- tin titanium bromide SnTiBr$_6$ (space group Fm-3m, no. 225): MGGAC (remark: doubtful) conduction-band effective mass 3.21 mₑ
- rubidium tantalum selenide Rb$_3$TaSe$_4$ (space group I-43m, no. 217): HSE conduction-band effective mass 0.86 mₑ